Calculated properties

CaRe2O8 in P-3m1; r2SCAN+rVV10; density 5.29 g/cm³; energy above competing phases -132 meV/atom; cohesive energy 5.89 eV/atom; vs experimental value: CaRe2O8 (phase not stated): density = 4.94 g/cm³
ordered Mg0.25Zn0.75Te0.0625S0.9375 in R3m; r²SCAN; computed band gap 2.6 eV
Cr5Si3 in I4/mcm; PBEsol; net magnetic moment 0.0 μB/atom
Gd3CuO6 in P-1; r2SCAN+U, under hydrostatic pressure; bulk modulus under hydrostatic pressure 130 GPa